Simulation summary

HSE06 run on Rb2Zn3PdF12 [R-3m] finished: calculated band gap = 2.66 eV
HSE06 run on ordered InAs0.5P0.5 [I-42d] finished: calculated band gap = 0.91 eV
HSE06 run on MgAsSe3 [R-3] finished: calculated band gap = 2.32 eV
HSE06 run on Rh2CuO6 [Pmn2_1] finished: calculated band gap = 0.64 eV
r2SCAN run on Ti2NbMo2 [R-3m] finished: calculated band gap = 0.00 eV
HSE06 run on Cs2NaLuAt6 [Fm-3m] finished: calculated band gap = 3.43 eV
HSE06 run on Ac2ONI [I-4m2] finished: calculated band gap = 2.03 eV
HSE06 run on CrSiAsO [Pmc2_1] finished: calculated band gap = 0.26 eV
r2SCAN run on AgCu3 [P6_3/mmc] finished: calculated band gap = 0.00 eV
HSE06 run on CrY2O6 [C2/c] finished: calculated band gap = 3.14 eV
r2SCAN+rVV10 run on C17H20N2O [P1] finished: calculated band gap = 3.63 eV
HSE06 run on ordered Sr3Sb0.5P1.5 [P2_1/m] finished: calculated band gap = 1.30 eV